Calculated properties

1. Mg4CuZn (I422): PET-MAD-S 1.6 (machine-learned potential) cell volume per atom 18.6 Å³/atom
2. ScBi3Se6 (P2_1/m): HSE effective mass of electrons 0.30 m_e
3. BaFe2Se4(1 0 0) surface (I4/m), 3.8-Å-thick slab: MVS computed Eg 0.00 eV
4. Pd9CuZn2 (P4/mmm): HISS DOS within ~0.4 eV of EF 0.591 states/eV per atom
5. t-LaNbO4(1 0 1) surface, 14.6-Å-thick slab: r2SCAN+rVV10+SOC (remark: doubtful: it includes the strain energy of another functional's geometry) specific surface energy 1.23 J/m²
6. ZrPtSSe3 (Cm), two-dimensional (2D) nanosheet, layer number N = 1: r2SCAN+D3(BJ) effective mass of electrons 0.41 m_e
7. LaIr2CoAl4 (R-3m), neutral vacant aluminum site (Va_{Al}) (4-fold site), 32 atoms/cell: LDA DOS within ~0.4 eV of EF 0.533 states/eV per atom
8. Zr2TiMo3N6 (P312): TM DOS within ~0.4 eV of EF 0.348 states/eV per atom
9. CaLaCuGa (F-43m): GGA-PBEsol minimum optical phonon frequency ω_min at the Γ point (imaginary modes negative) 72.10 1/cm
10. rock-salt SrO, substitutional erbium on the strontium site (Er_{Sr}), 25% Er doping: TPSSh (remark: doubtful) computed largest eigenvalue gap in the neighborhood of the Fermi level 2.542 eV, computed electronic gap between occupied and empty levels 0.000 eV, net magnetic moment of the simulation cell (spin only) 2.667 Bohr magnetons, maximum atom-resolved spin moment 2.585 Bohr magnetons; vs experimental value: undoped SrO (Fm-3m): band gap 5.8 eV
11. MoRh4(1 1 0) surface (I4/m), 8.5-Å-thick slab: GGA-PBEsol vacuum work function 4.61 eV
12. Sn3S5Se (Cm): PET-MAD-S 1.6+D3(BJ) (machine-learned potential) modulus of rigidity (Hill average) 21.70 GPa, Young's modulus E in the Hill approximation 54.95 GPa, highest zone-center phonon frequency of the computed cell 343.2 1/cm, ν_VRH 0.266
13. Sn3Ge6Si (Cm): GGA-PBEsol DOS within ~0.4 eV of EF 0.064 states/eV per atom
14. Mg2RhBiO6 (R3), neutral Mg interstitial, 40-atom cell, from the pure elements: MACE-MPA-0 (machine-learned potential) energy of formation -3.71 eV
15. Ti5In2Sb(1 0 0) surface (I4/mmm), 4.1-Å-thick slab: r²SCAN mean distance to the closest neighbouring atom 2.813 angstrom, slab thickness between the outermost nuclei 2.554 angstrom, shortest interatomic contact 2.689 angstrom
16. Zn7S3Te4 (Imm2), neutral S vacancy (site 2 of 2), 28-atom cell, from the pure elements: r²SCAN energy of formation 3.64 eV
17. La4PdAg3 (Pmm2), neutral silver on the lanthanum site (Ag_{La}) (next to 3 Ag and 4 Pd), 32 atoms per supercell, pure elements as reference: HSE (remark: doubtful: it includes the strain energy of another functional's geometry) energy of formation 1.01 eV
18. Tm, (001) film, about 8 Å thick, with Zr for the outermost Tm: GGA-PBEsol vacuum work function 3.38 eV
19. LuPb2(1 0 0) surface (I4/mmm), 9.6-Å-thick slab: r2SCAN+SOC computed Eg 0.00 eV
20. EuGa2Al2 (I4/mmm), (100) surface, 6.3 Å film: PET-OMat-S (machine-learned potential) specific surface energy 0.83 J/m²
21. Ti4Fe5Al(1 1 0) surface (P4/mmm), 8.2-Å-thick slab: r²SCAN (remark: doubtful) vacuum work function 4.49 eV
22. Mg2AgInS4 (Cm), (010) surface, 6.1 Å film: HSEsol computed Eg 2.04 eV
23. Cs2BaSn2Te4 (C2/m), neutral vacant cesium site (Va_{Cs}), 27 atoms per supercell, pure elements as reference: MACE-MPA-0 (machine-learned potential) energy of formation 1.93 eV
24. In3Al3PAs5 (Pm): r²SCAN computed largest eigenvalue gap in the neighborhood of the Fermi level 1.140 eV, computed electronic gap between occupied and empty levels 1.140 eV